Calculated properties

Task: estimate the r²SCAN result for a (100)-oriented surface of LaPdAgSn2 (P4/nmm) (9.1 Å film).
Answer: density of states within about 0.2 eV of the Fermi level 0.639 states/eV per atom

Task: estimate the vdW-DF2 result for a (11-20)-oriented surface of Zr4AsN2S (P-6m2) (8.4 Å film).
Answer: density of states within about 0.2 eV of the Fermi level 0.539 states/eV per atom

Q: What does r²SCAN give for PtNi2Ga (I-4m2)?
A: The density of states within about 0.2 eV of the Fermi level is 1.266 states/eV per atom and the mean Fermi velocity is 2.186 10⁵ m/s.

Q: What does HSE06 give for Ni3Sn2Sb2 (Cm)?
A: The density of states within about 0.2 eV of the Fermi level is 0.316 states/eV per atom.

Q: What does GGA-PBEsol give for the (110) surface of Zr4Ag (I4/m) (5.0 Å film)?
A: The density of states within about 0.2 eV of the Fermi level is 1.542 states/eV per atom.

Q: What does r²SCAN give for a (100)-oriented surface of BaPd2InAl (P4/nmm) (4.6 Å film) (remark: doubtful)?
A: The density of states within about 0.2 eV of the Fermi level is 0.510 states/eV per atom.

Q: What does r²SCAN give for a (100)-oriented surface of Co3PtPd2 (C2/m) (5.5 Å film)?
A: The density of states within about 0.2 eV of the Fermi level is 0.855 states/eV per atom, the spin polarisation near the Fermi level is -65.31 % and the largest spin moment on one atom is 2.202 μB.

Q: What does HISS give for MgScRhPd (F-43m)?
A: The density of states within about 0.2 eV of the Fermi level is 0.407 states/eV per atom and the mean Fermi velocity is 4.837 10⁵ m/s.

Task: estimate the HSE06 result for a (110)-oriented surface of AuCuSi (F-43m) (4.0 Å film) (remark: doubtful).
Answer: density of states within about 0.2 eV of the Fermi level 0.371 states/eV per atom

Q: What does r²SCAN+rVV10 give for NbRh3 (Pm-3m)?
A: The density of states within about 0.2 eV of the Fermi level is 0.516 states/eV per atom and the mean Fermi velocity is 5.566 10⁵ m/s.

Task: estimate the HSE06 result for a (10-10)-oriented surface of Y6RuSb2 (P-62m) (14.1 Å film).
Answer: density of states within about 0.2 eV of the Fermi level 0.626 states/eV per atom

Task: estimate the GGA-PBEsol result for Ca3AgIn2 (P4/mmm) (remark: doubtful).
Answer: density of states within about 0.2 eV of the Fermi level 0.502 states/eV per atom

Q: What does GGA-PBEsol give for a (101)-oriented surface of Ta5W4Pt (P4/mmm) (12.7 Å film)?
A: The density of states within about 0.2 eV of the Fermi level is 0.796 states/eV per atom.

Q: What does r²SCAN give for the (101) surface of WGe2 (I4/mmm) (9.2 Å film)?
A: The density of states within about 0.2 eV of the Fermi level is 0.388 states/eV per atom.

Task: estimate the PBEsol+D3 result for the (100) surface of AgCu2Al2 (P4/mbm) (10.7 Å film).
Answer: density of states within about 0.2 eV of the Fermi level 0.239 states/eV per atom

Task: estimate the HSE06 result for a (101)-oriented surface of Ta4FeRh (P4/mcc) (7.8 Å film).
Answer: density of states within about 0.2 eV of the Fermi level 0.715 states/eV per atom